Calculated properties

PBE+rVV10L predicts that MnTe [P63/mmc, hexagonal] (biaxially strained by +1.5% in the (11-20) plane, cell otherwise fixed) has a net magnetic moment μ of 0.00 μB per atom.

revPBE predicts that HfCo3Al2 [P6/mmm, hexagonal] has a net magnetic moment μ of 0.15 μB per atom.

PBE gives ScFeTe3 [Pm-3m] (remark: doubtful) a net magnetic moment μ of 0.48 μB per atom.

LDA (VWN) predicts that HfV [P-6m2, hexagonal] has a net magnetic moment μ of 0.50 μB per atom.

PBEsol gives Cr2AlAs [P21, monoclinic] (-3% biaxial strain parallel to (100)) a net magnetic moment μ of 0.03 μB per atom.

PBEsol predicts that Co4GeSi [C2/m] (on the lattice of Pt4GeSi) has a net magnetic moment μ of 0.51 μB per atom.

PBEsol+U gives TaVSe5 [I4mm] a net magnetic moment μ of 0.15 μB per atom.

vdW-DF gives Pd3Fe [I4/mmm, tetragonal] a net magnetic moment μ of 1.00 μB per atom. In experiments on Pd3Fe (Cu3Au type, Pm-3m), the saturation moment per atom is 1 μB (approximate value).

r2SCAN predicts that Co5Ge2Si3 [C2/m, monoclinic] (+1.5% biaxial strain parallel to (001)) has a net magnetic moment μ of 0.28 μB per atom.

PBE gives FePtNi6 [Pmm2] (-1% biaxial strain in the (001) plane) a net magnetic moment μ of 0.87 μB per atom.

mBJ gives γ-HMnO2 (+2.25% [100]/[010] shear strain) a net magnetic moment μ of 0.00 μB per atom.

RPBE predicts that RhCo [Imma, orthorhombic] has a net magnetic moment μ of 1.14 μB per atom.

r2SCAN gives FePb2TaO6 [Fm-3m, cubic] (using the ScPb2TaO6 cell parameters) a net magnetic moment μ of 0.50 μB per atom.

revTPSS predicts that MnZn4 [Im-3m, cubic] (remark: not the ground state) has a net magnetic moment μ of 0.00 μB per atom.

PBEsol predicts that V2TaNbO8 [Immm, orthorhombic] has a net magnetic moment μ of 0.32 μB per atom.

PBEsol gives RuCoNi [P21/m, monoclinic] (+1% biaxial strain parallel to (100)) a net magnetic moment μ of 0.50 μB per atom.